With LAK on r2SCAN geometries, we obtain for an In atom (neighbours O at 2.05, 2.09, 2.13 and 2.14 Å; nearest metal Ga at 3.24 Å; 2.21 Å from the defect) at an O vacancy (charge +1; the missing O was bonded to 1 In and 2 Ga; nearest metals Ga at 1.9 Å, In at 2.2 Å, Ga at 2.6 Å, Zn at 3.2 Å and Zn at 3.3 Å) in low-density a-InGaZnO4 model with ρ = 4.75 g·cm⁻³ (remark: not checked against measurements; a learned potential made the glass; the isotropic part lacks core polarization; this form is never the stable one in HSE06) an isotropic hyperfine interaction with the indium-115 nucleus of 894 MHz, a ¹¹⁵In hyperfine interaction along the principal axis of weakest coupling of 856 MHz, a ¹¹⁵In A-tensor principal value (middle by absolute value) of 858 MHz and a ¹¹⁵In hyperfine coupling tensor principal component (largest in magnitude) of 967 MHz.